DFT-PBE predicts that an isolated sheet of WMoTe4 has an E_vac − E_VBM of 4.7 eV.
DFT-PBEsol gives HfMoCN (P3m1) a D(E) averaged from about 0.4 eV below to about 0.4 eV above E_F of 0.352 states/eV per atom.
DFT-PBE predicts that a (110) film of NaCl (about 8 Å thick, with K for the outermost Na) has an E_vac − E_VBM of 5.6 eV.
DFT-PBEsol gives In2Al2PAs3(0 1 0) (Cm) (film thickness 6.2 Å) an avg. NN distance r_NN of 2.454 angstrom, a film thickness t from the outermost nuclear positions of 4.779 angstrom and a separation of the closest pair of atoms of 2.366 angstrom.